Computed values

| Compound | Symmetry | Functional | Ideal switching field [MV/cm] |
|---|---|---|---|
| LiMnF3 | Pc | a switching path (energies and Berry phases in r2SCAN+U) | 83.8 |